Calculated properties

| compound | symmetry | system | method | remark | result |
|---|---|---|---|---|---|
| Co(iPr-dad)2 adsorbed on Co/Si-terminated CoSi(100) precovered with 20.5 Co per nm² | - | 1.56 nm² cell, iPr-dad: 1,4-diisopropyl-1,4-diazabutadiene | rev-vdW-DF2 | - | d_C–H of the adsorbed species 1.20 angstrom; max. Co-N bond length (adsorbate) 1.99 angstrom |
| F-43m SiGe host with indium incorporated at 3.7% of the silicon lattice positions (8.7×10²⁰ cm⁻³) | - | ordered alloy supercell, periodic charge-neutral doping, pristine r2SCAN lattice constants, SOC not included | LAK on r²SCAN geometries | not checked against measurements | doping-induced shift of the lowest VBM-derived level -0.529 eV; spectral weight carried by the lowest component of the split valence band maximum 22 %; energy shift upon doping of the second-lowest component of the split valence band maximum 0.280 eV; VBM spectral weight (second split component from the bottom) 76 % |
| gas-phase reaction Ti(NMe2)4 + H2S → Ti(NMe2)3(SH) + HNMe2 | - | - | transition-state theory on CCSD(T)//PBE0-D3(BJ) | not checked against measurements; the barrier from the reactants' complex may be much higher | common logarithm of the pseudo-unimolecular rate constant in s⁻¹ at 200 °C with the co-reactant at 100 Pa 2.0; common logarithm of the pseudo-unimolecular rate constant in s⁻¹ at 300 °C with the co-reactant at 100 Pa 2.1; common logarithm of the pseudo-unimolecular rate constant in s⁻¹ at 400 °C with the co-reactant at 100 Pa 2.2 |
| Si (silicon) | Fd3̄m, no. 227 | ordered substitutional alloy with Mg occupying 1/16 of the Si sites, F4̄3m Si₁₅Mg cell, zero net charge, (111)[112̄] shear deformation with all other strains free to relax | r²SCAN | - | relative change in shear-plane spacing at 21% shear strain 0.0 %; relative change in shear-plane spacing at 24.5% shear strain 0.0 %; relative change in shear-plane spacing at 28% shear strain -0.2 %; relative change in shear-plane spacing at 31.5% shear strain -0.3 %; relative change in shear-plane spacing at 35% shear strain -0.6 %; relative change in shear-plane spacing at 38.5% shear strain -0.9 % |
| dissociative electron capture by gaseous InClI₂ to give InI₂ + Cl⁻ | - | - | PBE0-D3(BJ)//ωB97X-D3(BJ) | not checked against measurements | thermochemical threshold at 0 K 0.01 eV |
| beta-Si3N4 | P63/m | Si on N's site next to interstitial O, charge 0, spin 1/2, on the N site with 3 Si at a mean 1.74 Å, about C1 symmetry, nucleus: N with 3 Si at 1.72 to 1.75 Å, 3.33 Å from the atom with the most spin | HSE06 | this charge is never the stable one | Np↑ − Np↓ in the atom's PAW sphere 0.013 electrons |
| Σ97 (940)[001] symmetric tilt grain boundary in fcc Al | - | - | RPBE | not checked against measurements | work of separation 1.36 J/m2 |
| bare Cu(111) | - | reaction RuO4 → RuO4* (between the inhibitors) at a full inhibitor layer of 1,2,4-triazole (bound by triazole → C2H2N3* + ½ H2; 5.4 per nm²), 1.48 nm² cell | rev-vdW-DF2//r²SCAN+rVV10 | not checked against measurements; the inhibitors move aside, over an unknown barrier; the top may be a constrained point on the way into the layer | ETS − E(separated reactants) 0.03 eV; barrier height measured from the adsorbed state 0.44 eV |
| amorphous oxide with a metal composition of In:Ga:Zn = 1:1:2 | - | O atom (bonded to 2 In, 1 Ga and 1 Zn; 3.69 Å from the defect) at an O vacancy holding two H (charge +2; as one H on metal and a hydroxyl; the missing O was bonded to 3 In and 1 Zn; nearest metals Zn at 1.9 Å, In at 2.0 Å, In at 2.3 Å, In at 2.9 Å and Zn at 3.7 Å) | LAK on r²SCAN geometries | such values missed their lab check; a learned potential made the glass | ¹⁷O quadrupole coupling C_Q (eQV_zz/h) 3.01 MHz |
| gas-phase negative ion formation via e⁻ + HO₂ → O₂⁻ + H | - | parent molecule: hydroperoxyl radical | CCSD(T)//ωB97X-D3(BJ) | not checked against measurements | thermochemical threshold at 0 K 1.65 eV |
| HCN(a) → CN(a) + H(a) on the Si-terminated (101̄2) face of TaSi₂ | - | - | harmonic transition-state theory on optB88-vdW//rev-vdW-DF2 | the same calculation in rev-vdW-DF2 missed its lab check on barriers; the surface itself rearranges | log10 of the forward rate constant in s⁻¹ at 200 °C 3.5; log10 of the forward rate constant in s⁻¹ at 300 °C 5.3; log10 of the forward rate constant in s⁻¹ at 400 °C 6.6; log10 of the backward rate constant in site⁻¹ s⁻¹ at 300 °C and unit coverages 7.0; log10 of the fraction of gas-phase collisions with the surface that lead to reaction at 300 °C 0.0 |
| hydroxylated m-ZrO₂(1̄11) slab carrying 4.5 bridging OH per nm² | - | reaction O-H* + Hf(NMe2)4 → O-Hf(NMe2)3* + HNMe2 (Hf(NMe2)4 = tetrakis(dimethylamido)hafnium) at a full inhibitor layer of butanal (bound by butanal + H* → C4H9O*; 3.0 per nm²), 1.33 nm² surface unit cell, gas-phase pressure of 10 Pa | transition-state theory on r²SCAN+rVV10 | not checked against measurements; an unconfirmed saddle; with estimated vibrations | log10 of the pre-exponential factor for the reaction from the adsorbed state in s⁻¹ at 250 °C 7.7; log10 of the rate constant from the adsorbed state in s⁻¹ at 250 °C -1.8 |
| dissociative electron capture by gaseous CH₃OO to give OCH₃ + O⁻ | - | parent molecule: methylperoxyl radical | B2GP-PLYP-D3(BJ)//ωB97X-D3(BJ) | not checked against measurements | thermochemical threshold at 0 K 1.08 eV |
| ordered PbZr₀.₅Ti₀.₅O₃ | R3m, no. 160 | Moᵢ center | DD-RSH-CAM | a lower state may be missing; this method missed its lab check on levels | ZPL energy for electron capture by the +4 charge state 2.25 eV; relaxation energy for electron capture in charge state +4 1.09 eV; luminescence band maximum for radiative capture of an electron by the defect with charge +4 1.16 eV; FWHM at 300 K of the luminescence from electron capture by a centre of charge +4 0.68 eV |
| gaseous SiCl3(dmp) | - | name: trichloro(3-dimethylaminopropyl)silane | ωB97M-V//ωB97X-D3(BJ) | - | N 2p character of the orbital vacated on vertical ionization 64 %; H 1s character of the orbital vacated on vertical ionization 19 %; C 2p character of the orbital vacated on vertical ionization 7 %; N 2s character of the orbital vacated on vertical ionization 4 %; rms radius of the orbital vacated by ionization without geometry relaxation 1.6 angstrom |
| wurtzite Al0.67Sc0.33N with B on 16.7% of the cation sites | - | (0001) film at -2% biaxial strain, one quasi-random Al24Sc16B8N48 cell | r²SCAN+rVV10 | - | effective coordination number of aluminum 4.0; mean bond distance of Al to its bonded neighbours 1.884 angstrom; effective coordination number of scandium 4.0; mean bond distance of Sc to its bonded neighbours 2.074 angstrom; effective coordination number of boron 3.2; mean bond distance of B to its bonded neighbours 1.533 angstrom |
| InGaZnO4 | P2/m | Al on Zn's site next to Mg on Zn's site, Ga and Zn ordered in rows, charge +1 | r²SCAN | such values missed their lab check | initial-state shift in O 1s core-electron binding energy (ΔCEBE) from its perfect-crystal value, for a single atom 3.3 Å from the defect center 0.37 eV; initial-state ΔEB(O 1s), defective minus perfect crystal, for a single atom 3.5 Å from the defect centre (lower signed value of 2 site types there) 0.02 eV; O 1s BE shift vs. defect-free bulk in the initial-state approximation (single atom 3.5 Å from the defect centre, higher-valued of 2 environments at this distance) 0.51 eV; initial-state shift in O 1s core-electron binding energy (ΔCEBE) from its perfect-crystal value, for a single atom 4.8 Å from the defect center 0.48 eV |
| free-standing HfO₂ slab (parent phase: polar orthorhombic Pca21, orientation: (001), cation layers: 6) | - | polar c axis, +1.5% in-plane biaxial strain, unpassivated, face labels refer to the polarization before relaxation | r²SCAN+rVV10 | not checked against measurements; the film left that phase as it relaxed, and what it became depends on the search | cation sublattice layer spacing L1–L2 (L1 at the positive face of the polarization P) 2.601 angstrom; cation sublattice layer spacing L2–L3 (L1 at the positive face of the polarization P) 2.589 angstrom; cation sublattice layer spacing L3–L4 (L1 at the positive face of the polarization P) 2.581 angstrom; cation sublattice layer spacing L4–L5 (L1 at the positive face of the polarization P) 2.589 angstrom; cation sublattice layer spacing L5–L6 (L1 at the positive face of the polarization P) 2.602 angstrom |
| free-standing Hf₀.₅Zr₀.₅O₂ slab (parent phase: polar orthorhombic Pca21, orientation: (001), cation layers: 2) | - | [001] polar axis, Hf and Zr on alternating atomic planes, pristine surfaces identified by the unrelaxed slab's polarization | LDA on r²SCAN+rVV10 geometries | not checked against measurements; the film left that phase as it relaxed, and what it became depends on the search | surface excess energy per unit area relative to the parent crystal, averaged over both sides 1.603 J/m2; energy with respect to the bulk monoclinic (P21/c) phase 1366.8 meV per cation; vacuum level offset ΔE_vac (positive polar face minus negative polar face) 0.00 eV |
| single K atom on freestanding pristine monolayer HfSe₂ in the 1T phase | - | relaxed adsorption geometry | r²SCAN+rVV10 | this method missed its lab check | distance of the atom from the monolayer mid-plane 3.87 angstrom |
| adatom of H on free-standing monolayer WS2 (2H) under 4% biaxial tension | - | - | dielectric-dependent range-separated hybrid r²SCAN | depends on the cell's size; the same atoms are lower as another defect; such values missed their lab check | (0/-1) charge transition level above the VBM 2.07 eV; (0/-1) charge transition level below the CBM -0.16 eV; charge-state transition energy E(0/-1) on the absolute vacuum scale -4.10 eV |
| amorphous Ga-Zn oxide (Ga:Zn = 2:1) | - | O atom (bonded to 3 Ga at 1.80 to 2.04 Å), defect-free, quenched sample 2 | r²SCAN | such values missed their lab check; a learned potential made the glass | ¹⁷O quadrupole coupling C_Q (eQV_zz/h) 4.72 MHz; electric field gradient asymmetry parameter 0.72 |
| B2 ScRu | Pm3̄m, no. 221 | Fuchs–Sondheimer p = 0, no grain-boundary scattering, averaged over orientations | r²SCAN with spin–orbit coupling + a Boltzmann size-effect model | not checked against measurements; its bulk resistivity comes from a calculation that missed its lab check | line resistivity at 295 K (5 nm CD, aspect ratio 1) 21.6 micro-ohm cm; line resistivity at 295 K (10 nm CD, aspect ratio 1) 14.2 micro-ohm cm; line resistivity at 295 K (20 nm CD, aspect ratio 1) 10.5 micro-ohm cm; line resistivity at 295 K (50 nm CD, aspect ratio 1) 8.36 micro-ohm cm |
| LiTl | Pm-3m | r2SCAN structure | r²SCAN | - | average Fermi velocity 14.1 ×10⁵ m/s |